Compound & Symmetry & Method & Result \\
\hline
SrI2 & Pbca & r²SCAN shifted to the HSE06 gap+SOC & photon energy hν at the 1 per micron onset of direct absorption 4.78 eV; calculated excess of the optical onset over the energy gap 0.16 eV; photon energy hν at the 10 per micron onset of direct absorption 5.12 eV; 589 nm absorption coefficient due to k-conserving transitions 0.00 per μm; photovoltaic efficiency limit of a 0.5 μm film from direct optical transitions 0.0 % \\
P2TeS8 & C2/m & r²SCAN+rVV10 & volumetric mass density 2.56 g/cm³ \\
WBi$_{14}$O$_{24}$ & I4/m & r2SCAN & per-atom electron population of the occupied O(2p) states 5.0; occupied O 2p band centre relative to E$_F$ -2.39 eV \\
Au$_5$Sc$_3$ & P4/mmm & r2SCAN & perceptual lightness L* 74; a* -4; b* 2; chroma C* 5 \\